PBE0 gives TiGe2O6 [C2] (remark: doubtful: it includes the strain energy of another functional's geometry) a formation energy referenced to the P3221 phases of TiO2 and GeO2 of -1.355 meV atom⁻¹.